Calculations on Zr4GaAlC2 [P-6m2] with r²SCAN yield a ΔEf of -0.8 eV/atom.
With r²SCAN, we obtain for Ni3Pt4Al [I4/mmm] a ΔEf of -0.4 eV/atom.
Calculations on YbRu [Pm-3m] with r²SCAN yield a ΔEf of 0.0 eV/atom.
Calculations on Ti5Zn2 [C2/m] with r²SCAN yield a ΔEf of -0.1 eV/atom.